CuO4Sn3 (I4mm, tetragonal) by rev-vdW-DF2 (remark: doubtful: the cell and its end members may not have kept one structure) → enthalpy of mixing ΔH_mix from the P4/nmm end members SnO and CuO 29.02 meV/atom